Simulation summary

Crystal, System, Theory, Remark, Energy of the transition state with respect to a lone neutral passivated site and a free HCl molecule [eV], Energy of the final configuration relative to an isolated uncharged passivated centre and one HCl molecule in vacuum [eV], Energy of the separated products relative to the separated reactants [eV]
dangling bond of O3≡Si• type near the SiO2/Si0.75Ge0.25(110) interface (Si0.75Ge0.25 strained to Si), "4.3 Å into the amorphous SiO2 from interface 2, total charge 0, reaction: Si-H + HCl → Si-Cl + H2", HISS, one path at one site in one model; an end point may not be fully relaxed; not checked against measurements, 2.31, -0.36, -0.48